Computed values

Task: estimate the HSE06 on r2SCAN geometries result for an O atom (neighbours In at 2.05 Å (which has 5 O), In at 2.11 Å (4 O), In at 2.12 Å (6 O); 3.26 Å from the defect) at an O vacancy (charge +1; the missing O was bonded to 3 In and 1 Ga; nearest metals In at 1.8 Å, Ga at 2.0 Å, In at 2.5 Å, In at 2.6 Å and Zn at 3.2 Å) in amorphous InGaZnO4 of low density (5.53 g/cm³) (remark: not checked against measurements; a learned potential made the glass; this form is never the stable one in HSE06).
Answer: ¹⁷O Fermi contact term -38.3 MHz, ¹⁷O hyperfine tensor eigenvalue closest to zero -26.5 MHz, intermediate-magnitude principal value of the ¹⁷O hyperfine tensor -26.9 MHz and principal ¹⁷O HFCC (largest in magnitude) -61.4 MHz

Q: What does r2SCAN with half a core hole give for a random O atom in amorphous In-Ga-Zn oxide (In:Ga:Zn = 4:2:3) (defect-free) (remark: such values missed their lab check; a learned potential made the glass)?
A: The photon energy at which the O K-edge absorption cross-section rises to 0.25 Mb (mean of 32 sites, 1 eV broadening, calibrated on the experimental ZnO peak) is 531.76 eV, the onset energy E_onset of the O K absorption edge at 0.25 Mb (smallest of 32 site values, 1 eV broadening, calibrated against the measured ZnO peak) is 530.92 eV, the onset energy E_onset of the O K absorption edge at 0.25 Mb (largest of 32 site values, 1 eV broadening, calibrated against the measured ZnO peak) is 532.88 eV, the 1σ spread in the O K-edge onset energy across 32 sites is 0.57 eV, the 3-site average of the K-shell photoabsorption threshold Eth of O in a coordination environment of 2 In, 1 Ga and 1 Zn (0.25 Mb crossing, 1 eV smearing, calibrated to the experimental ZnO peak position) is 531.90 eV and the average O K-edge NEXAFS onset energy (3 sites each bonded to 2 In and 1 Zn, 0.25 Mb cross-section criterion, 1 eV broadening, aligned using the experimental ZnO peak) is 531.33 eV.

Task: estimate the r2SCAN-D4//ωB97X-D3(BJ) result for the gas-phase dissociation WF2Cl4 → WF2Cl3 + Cl (remark: not checked against measurements).
Answer: bond dissociation energy (BDE) at 0 K 2.77 eV

Q: What does RPBE give for CO adsorbed on the clean W(110) surface (coverage 0.88 per nm², intact)?
A: The minimum C-W distance between adsorbate C and surface W is 2.01 Å.

Q: What does r2SCAN+rVV10 give for the etch step *Zr + *OH + HF(g) → *Zr-F + H2O(g) (HF turning OH into H2O) on hydroxylated monoclinic ZrO2(001), with 7.5 bridging OH per nm² (1.07 nm² cell)?
A: The Bader charge of the reacting O atom at the transition state is -1.33 e, the Bader charge of the reacting F atom at the transition state is -0.78 e and the Bader charge of the reacting H atom at the transition state is 0.69 e.

Task: estimate the r2SCAN+rVV10 result for one HCl molecule on free-standing graphene with a six-atom hole (one ring) whose 6 rim atoms are replaced by O (at the transition state for passing through).
Answer: guest harmonic frequency ω (highest mode, sheet held rigid) 2831 1/cm, 2nd highest harmonic wavenumber of the guest with the sheet frozen 505 1/cm, guest harmonic frequency ω (mode 3 in descending order, sheet held stationary) 387 1/cm, adsorbate harmonic frequency with the sheet frozen (4th highest mode) 212 1/cm and adsorbate harmonic frequency with the sheet frozen (5th highest mode) 183 1/cm

Q: What does r²SCAN give for an O atom (bonded to 2 In and 2 Zn; 2.44 Å from the defect) at interstitial H (charge -1; as a hydroxyl; nearest metals In at 2.5 Å, Zn at 2.6 Å, Ga at 2.6 Å, In at 2.6 Å and In at 3.0 Å) in amorphous mixed oxide of indium, gallium and zinc in the atomic proportions 2:1:1 (remark: such values missed their lab check; a learned potential made the glass; it may ionize in a larger cell; metals trap two of the electrons, and in HSE06 such forms are almost never as stable as charge +1; includes a lasting rearrangement of the glass; the sign means little, as η is near 1)?
A: The ¹⁷O quadrupolar coupling constant C_Q is -1.42 MHz and the electric-field-gradient (EFG) asymmetry η is 0.97.

Task: estimate the rev-vdW-DF2 result for the decomposition of surface-bound SiH2F to surface-bound SiH2 and fluorine adatom on Mo(110).
Answer: F-Si separation at the saddle point for the dissociating bond 2.25 Å, TS imaginary mode frequency with a frozen slab (absolute value) 201 1/cm, net Bader charge of the adsorbate at the transition state -0.82 e and zero-point energy contribution to the forward activation barrier 0.03 eV

Task: estimate the r²SCAN result for an O atom (bonded to 4 In; 2.73 Å from the defect) at interstitial H (charge -1; as a hydroxyl; nearest metals In at 2.4 Å, In at 2.6 Å, In at 2.6 Å, In at 2.9 Å and In at 3.0 Å) in a-In-Zn-O (cation ratio In:Zn = 5:1) (remark: not checked against measurements; a learned potential made the glass; it may ionize in a larger cell; metals trap two of the electrons, and in HSE06 such forms are almost never as stable as charge +1; includes a lasting rearrangement of the glass; without the cell's charged background, about 0.2 eV higher per unit of positive charge; with the core hole its sign may differ).
Answer: ΔEB(O 1s, initial state) with respect to the pristine-film O average -0.16 eV and defect-induced initial-state shift in the O 1s binding energy of the same atom -0.21 eV

Task: estimate the GGA-PBEsol result for wurtzite-structure Al0.67Sc0.33N with 8.33% of its cation sites occupied by Ga ((0001) film at -1% biaxial strain, one quasi-random Al28Sc16Ga4N48 cell, single domain) (remark: not checked against measurements).
Answer: e33 2.18 C/m2, e31 -0.76 C/m2, e15 -0.33 C/m2 and e31,f piezoelectric coefficient of a substrate-clamped film -2.09 C/m2

Task: estimate the r²SCAN result for a Ge dopant on a N site in beta-trisilicon tetranitride (charge +1, on the N site with 3 Si at 1.73 Å).
Answer: QTAIM charge of a single N atom 2.2 Å away from the defect centre -2.18 e, Si Bader charge (mean of 3 atoms, 2.2 Å from defect centre) 2.89 e, N Bader charge (mean of 3 atoms, 2.9 Å from defect centre) -2.33 e, N Bader charge (mean of 3 atoms, 3.0 Å from defect centre) -2.34 e, Si Bader charge (mean of 3 atoms, 3.1 Å from defect centre) 3.09 e and QTAIM charge of a single N atom 3.1 Å away from the defect centre -2.30 e

Task: estimate the CCSD(T)//PBE0-D3(BJ) result for the gas-phase reaction CHCCHO → CHCCO + H.
Answer: heat of reaction, ΔH, at 298 K 378.0 kJ mol⁻¹

Q: What does PBE0-D3(BJ)/SMD//B3LYP-D4 give for the aqueous cleavage of the Si-Ge bond of Si(OSiH3)3-GeH3 (a cluster model of SiGe under its native oxide) by water (3 further explicit waters, in pure water, associative path) (remark: this method missed its lab check; the change with temperature is unreliable; ωB97M-V's barriers for Ge and SiGe are far above those from measured etch rates)?
A: The log10 of the per-bond transition state theory rate in s⁻¹ at 80 °C in pure H2O is -2.6 and the log10 of the per-bond transition state theory rate in s⁻¹ at 160 °C in pure H2O is -1.3.

Task: estimate the transition-state theory on RPBE with r2SCAN+rVV10's prefactor result for a single ruthenium adatom on ruthenium (0001) with tantalum on a quarter of the top-layer lattice sites (remark: not checked against measurements; functionals disagree on its spin; the added element's arrangement is assumed).
Answer: k_hop per path along the easiest direction (T = 25 °C) 31000 s⁻¹, k_hop per path along the easiest direction (T = 100 °C) 1.2e+06 s⁻¹, k_hop per path along the easiest direction (T = 250 °C) 7.9e+07 s⁻¹ and k_hop per path along the easiest direction (T = 400 °C) 8e+08 s⁻¹

Q: What does ωB97M-V without VV10//ωB97X-D3(BJ) give for gaseous HfEt(NMe2) (name: (dimethylamido)(ethyl)hafnium) (remark: not checked against measurements; the spin-orbit correction may lower a closed shell slightly too much)?
A: The mean static electronic polarizability volume α′ is 21.0 Å3.

Q: What does PBEsol ΔSCF on r2SCAN+rVV10 geometries give for a C atom (bonded to H, 2 C and Mg, and to Ti of the surface) of intact adsorbed MgCp2 on clean C54 TiSi2(001) surface (coverage 0.64 per nm²) (remark: not checked against measurements; the thin slab distorts; the surface is metastable, as it has a lower form; partly dissociated, with a bond stretched by over 18%)?
A: The core-level C 1s binding-energy shift (relative to C bonded to H, 2 C and Mg in gaseous MgCp2, after adding the adsorbate-free surface's work function) is -1.73 eV.

Task: estimate the PBE0-D3(BJ)//ωB97X-D3(BJ) result for gaseous SiMe(OH) (name: hydroxo(methyl)silicon) (remark: not checked against measurements; more diffuse functions might bind the anion more; the ion is at best metastable).
Answer: adiabatic electron affinity Eea 0.15 eV and vertical detachment energy of the anion 0.25 eV

Task: estimate the rev-vdW-DF2 result for MoSi2(112) (tetragonal, Si termination) with I on one top-plane Si site (I relaxes off the site).
Answer: perpendicular height of iodine measured from the outermost atoms of the clean surface 1.42 Å, Δr(I) relative to the lattice site 1.82 Å, distance from the iodine atom to its nearest molybdenum neighbor 2.80 Å, Bader charge on I -0.38 e and greatest distance moved by a host atom 0.16 Å

Q: What does PBE0-D3(BJ) on r2SCAN+rVV10 geometries give for the reaction Si-C + H2O → Si-OH + H-C of one molecule with one Si-C bond in hydrogenated amorphous silicon carbonitride (a-SiCN:H, 39 at.% H, Si36N22C28H54 cell) (at one 1.91 Å bond picked for a low transition state, with the attacked Si bonded to 1 N and 3 C, and the leaving C to 4 Si at angles of 99°, 102° and 108° to the bond) (remark: not checked against measurements; the glass is a bond-switching model)?
A: The initial-state energy (molecule next to the bond) referenced to the free gas and the bare glass is -0.19 eV.

Q: What does HISS give for H interstitial near the m-HfO2(001)/a-SiO2 interface (6.3 Å into the amorphous SiO2 from interface 1, bonded to 1 O at charge +1, bonded to 1 Si at charge -1) (remark: one site in one model; its depth differs with its charge; the same calculation in HSE06 missed its lab check)?
A: The U_eff = E(q+1) + E(q−1) − 2E(q) at q = 0 is -1.08 eV.

Q: What does a mean-field microkinetic model on rev-vdW-DF2 (worse than guessing on published processes) give for thermal CoAl ALD (starting surface: Al/Co-terminated CoAl(110), dose order: Co(acac)2, Al(CH3)3, H2) (doses: 10 Pa for 2 s then 100 Pa for 10 s then 100 Pa for 10 s, with 5 s purges, acac: acetylacetonate) (remark: this model missed its lab check; the model has no sink for the precursor's carbon, so any that stays limits growth; no growth of CoAl, with solid C favoured; that may be false, as this functional puts deposition too far uphill; not yet steady)?
A: The net Al deposition per ALD cycle at 200 °C is 0.011 atoms/nm² and the net Co deposition per ALD cycle at 200 °C is 0.00 atoms/nm².

Q: What does HSE06-D3(BJ)//r2SCAN+rVV10 give for the reaction Si3H8(g) + H* → SiH3* + Si2H6(g) (exchange with a surface group; the molecule's Si atom gives one of its own H atoms to the leaving group, and takes the surface's) at a surface Si atom on Si(111) surface with H termination (1.15 nm² cell) (remark: not checked against measurements; a higher saddle may lie on the way)?
A: The activation barrier from the adsorbed state is 1.75 eV, the transition state energy with respect to the isolated reactants is 1.28 eV, the reverse activation barrier measured from the adsorbed final state is 2.00 eV and the energetic span δE, max(Ej − Ei) with state j after state i, desorption included is 1.75 eV.

Q: What does HSE06 + Boltzmann transport with a constant mean free path give for α-Ta3Ge (r2SCAN structure) (remark: the same calculation in r2SCAN missed its lab check)?
A: The 295 K ordinary Hall coeff. (low field, B along a, − for electrons, + for holes) is 24.1 ×10⁻¹⁰ m³/C, the normal Hall coefficient at 295 K in a weak magnetic field parallel to c (negative for n-type conduction) is -0.568 ×10⁻¹⁰ m³/C and the low-field ordinary Hall constant at 295 K, averaged over field directions (positive if hole-like) is 15.9 ×10⁻¹⁰ m³/C.

Task: estimate the r2SCAN-D4/SMD//B3LYP-D4 with no outer waters result for the aqueous equilibrium [TeO(OH)5]⁻ + C6H8O7 ⇌ [Te(C6H5O7)(OH)4]⁻ + 2 H2O (ligand, in any protonation state: citrate) (remark: not checked against measurements, and ωB97M-V/SMD's mean absolute error on binding constants is 8.1 log units).
Answer: log_10 K (25 °C) 7.9

Task: estimate the r2SCAN-D4//PBE0-D3(BJ) result for the gas-phase reaction Si(OiPr)4 → SiH(OiPr)3 + Me2CO (remark: not checked against measurements).
Answer: one-step enthalpic barrier at 298 K 274.6 kJ mol⁻¹

Task: estimate the r2SCAN+rVV10 result for the reaction MoF6 → MoF5* + F* on wurtzite CoO(0001) with 5.7 bridging OH per nm² (a model of cobalt's native oxide) (1.40 nm² cell) (remark: this method missed its lab check on barriers; a higher saddle may lie on the way; a lower path may exist; other bonds change too; the saddle may be that of another motion).
Answer: TS energy relative to separated reactants -2.67 eV

Q: What does PBE0-D3(BJ)//ωB97X-D3(BJ) give for the gas-phase dissociative ionization e⁻ + GaMe2Et → GaMeEt + CH3⁺ + 2 e⁻ (remark: not checked against measurements)?
A: The thermochemical threshold Eth(0 K) is 13.10 eV.

Task: estimate the r2SCAN + SOC + Boltzmann transport with a constant mean free path result for LiIrB (space group Fddd, no. 70) (r2SCAN structure, axes a < b < c) (remark: the same calculation in r2SCAN missed its lab check).
Answer: 295 K Hall concentration (unsigned, from the mean Hall coefficient) 0.640 ×10²² cm⁻³ and μH/λ at 295 K (mean free path λ in nm) 1.61 cm²/Vs

Task: estimate the ωB97M-V//PBE0-D3(BJ) result for the gas-phase reaction AsH2(SiH3) → AsH2 + SiH3.
Answer: BDE_298 271.5 kJ mol⁻¹, Gibbs energy change on reaction at 298 K and 1 bar 227 kJ mol⁻¹, Gibbs energy change on reaction at 500 K and 1 bar 197 kJ mol⁻¹ and Gibbs energy change on reaction at 700 K and 1 bar 168 kJ mol⁻¹

Task: estimate the ωB97M-V//ωB97X-D3(BJ) result for the gas-phase dissociation HfCl(OMe)⁻ → HfCl + OCH3⁻ (remark: not checked against measurements).
Answer: D(0 K) 4.52 eV

Task: estimate the r2SCAN+rVV10 + harmonic transition-state theory on rescaled r2SCAN geometries and vibrations result for S migration by the interstitial mechanism in NiAl (space group Pm-3m) (remark: not checked against measurements; the small cell strains the saddle, raising its energy; most of the impurity would be trapped at vacancies, so a measured diffusivity would be lower).
Answer: base-10 logarithm of the diffusivity D (m²/s) at 100 °C -12.9, base-10 logarithm of the diffusivity D (m²/s) at 400 °C -10.4, base-10 logarithm of the diffusivity D (m²/s) at 800 °C -9.3, activation energy for diffusion from the Arrhenius slope at 400 °C 0.41 eV and base-10 logarithm of the Arrhenius prefactor for diffusion in m²/s at 400 °C -7.3

Task: estimate the HSE06 ΔSCF result for an O atom (bonded to 2 Si at 1.61 to 1.64 Å with an angle of 161°; 3.1 Å from the defect's centre; 0.7 Å into the amorphous SiO2 from the interface) at a Si dangling bond (backed by three Si, a centre of the Pb family) (charge 0; spin moment 1 μB; 0.8 Å into the Si from the interface) in a stack of nitrided SiO2 on Si(110) (remark: atoms' shifts narrowly missed their lab check; one small model of the interface; the mean of any spin-split line).
Answer: O 1s core-level shift relative to the same atom in the defect-free structure 0.00 eV